{"formula": "Ni3Sn-type Ti3In", "case": "Ge substituting for Ti (Ge_Ti), 1 out of 18", "xc": "PBEsol", "density of states within about 0.4 eV of the Fermi level [states/eV per atom]": 1.217}
{"formula": "Sr2ZnSb2 (100) surface", "sg": "Cmc21, orthorhombic", "case": "4.6-Å-thick slab", "xc": "r²SCAN", "theoretical band gap [eV]": 1.50}
{"formula": "K2VCl3F (010) surface", "sg": "Immm, orthorhombic", "case": "9.8-Å-thick slab", "xc": "r²SCAN", "remark": "not the ground state", "magnetic moment [μB/atom]": 0.43}
{"formula": "Nb3WSeTe7", "sg": "Cm, monoclinic", "case": "Ta substituting for Nb (Ta_Nb) (site 2 of 3), 1 out of 9", "xc": "r2SCAN+rVV10", "density of states within about 0.4 eV of the Fermi level [states/eV per atom]": 0.595}
{"formula": "Mg6Pd2Cu", "sg": "P-3m1", "case": "Au substituting for Cu, 1 in 4", "xc": "PBEsol", "substitution energy [eV]": -1.13}
{"formula": "InGa3P2As2", "sg": "Pmm2, orthorhombic", "case": "neutral As-site vacancy (V_As) (next to 4 Ga), 32-atom supercell, elemental reference states", "xc": "PBEsol+D3", "remark": "doubtful: it includes the strain energy of another functional's geometry", "formation energy [eV]": 3.31}
{"formula": "Pd8AuSn2 (001) surface", "sg": "Immm, orthorhombic", "case": "17.9-Å-thick slab", "xc": "PBEsol", "surface energy [J/m2]": 1.63}
{"formula": "Pb2SSe", "sg": "I41/amd", "case": "(001) surface, 9.0 Å film", "xc": "EV93", "electron affinity [eV]": 2.87}
{"formula": "Cr23C6", "sg": "Fm-3m, cubic", "xc": "LDA", "remark": "doubtful: it includes the strain energy of another functional's geometry", "formation energy [eV/atom]": -0.11, "experiment": "formation enthalpy = -87.2 kcal/mol (298 K)"}
{"formula": "Sc2MoGa5 (100) surface", "sg": "I4mm, tetragonal", "case": "15.3-Å-thick slab", "xc": "PBEsol", "density of states within about 0.2 eV of the Fermi level [states/eV per atom]": 0.530}
{"formula": "CoPdB2", "sg": "P21/c", "xc": "PBEsol", "density of states within about 0.4 eV of the Fermi level [states/eV per atom]": 0.467}
{"formula": "Sr6PdNi", "sg": "P-31c", "case": "Pt substituting for Pd, 1 in 4", "xc": "HSE06", "theoretical gap between filled and empty levels [eV]": 0.000, "largest spin moment on one atom [μB]": 0.225}